Computed values

PBEsol run on Be₂S₂Te₃Zn₃ [R3m] finished: Debye temperature (elastic) = 292.9 K
MS2 run on LiOsSiTa [F4̄3m] finished: m_e* = 0.32 m_0